Simulation summary

pristine Rh(111), surface Rh atom (bonded to 9 Rh, and to Cl and Mo of the adsorbate; 0.1 Å above the adsorbate-free surface's top heavy atom) beside reacted MoOCl4 (split into Cl2MoO (on Rh) and 2 × Cl (on Rh)), adsorbate coverage of 1.01 per nm²
functional: RPBE ΔSCF on r2SCAN+rVV10 geometries
remark: its lab check passed, but had no case like this; other products may be lower
core-level Rh 3d5/2 binding energy (from the Fermi level, calibrated to one measured line): 307.09 eV
core-level Rh 3d5/2 binding-energy shift (relative to the substrate's own line): -0.13 eV